## zinc-blende GaP (F4̄3m), B interstitial
DFT-HSE06 results
nearest-neighbor B-P distance (charge state +3): 1.93 Å
nearest-neighbor B-P distance (charge state +1): 1.86 Å
nearest-neighbor B-P distance (charge state -1): 1.91 Å